crystal  system  theory  remark  core-level Ga 2p binding-energy shift (relative to its element's mean in the defect-free film) [eV]
a-InGaZnO4  Ga atom (neighbours O at 1.75, 1.76 and 1.79 Å; nearest metal Ga at 3.04 Å; 2.08 Å from the defect) at an O vacancy (charge +2; the missing O was bonded to 2 Ga and 1 Zn; nearest metals Zn at 1.9 Å, Ga at 2.1 Å, Ga at 2.7 Å, In at 3.6 Å and Ga at 3.8 Å)  r2SCAN ΔSCF  not checked against measurements; a learned potential made the glass; includes a lasting rearrangement of the glass; without the cell's charged background, about 0.2 eV higher per unit of positive charge  0.87